GeSi5 (space group No. 164), under uniaxial strain of -2% in the [0001] direction; GGA-PBEsol; frequency of the lowest Γ-point optical mode (negative values denote imaginary frequencies): 53.22 1/cm